DFT results

According to HSE06 hybrid DFT, interstitial O near the a-HfO2/a-In3GaZn2O8 interface (a-In3GaZn2O8, 4.3 Å from interface 2, neighbours 1 In + 2 O at q = +2, 3 In + 1 Zn at q = -2) (remark: one site in one model; a metastable level; not converged with the cell's size; its depth differs with its charge; this method missed its lab check) has an Et − Ev (+2/+1), a-In3GaZn2O8 of 1.10 eV, a separation between the amorphous In3GaZn2O8 conduction-band edge and the +2/+1 trap level, EC − Et of 1.16 eV, an Et − Ev (+2/+1), a-HfO2 of 1.24 eV and a separation between the amorphous HfO2 conduction-band edge and the +2/+1 trap level, EC − Et of 4.32 eV.